HSE06 run on wurtzite ZnO, N_{i}, charge 0, spin 1/2, about Cs symmetry, nucleus: Zn with 1 N at 1.93 Å and 3 O at 1.96 to 1.97 Å, 1.93 Å from the atom with the most spin (remark: the isotropic part lacks core polarization) finished: principal component of A(⁶⁷Zn) with the smallest absolute value = -24.2 MHz, ⁶⁷Zn HFC tensor eigenvalue of intermediate magnitude = -25.7 MHz, ⁶⁷Zn A-tensor principal value (largest by magnitude) = -28.4 MHz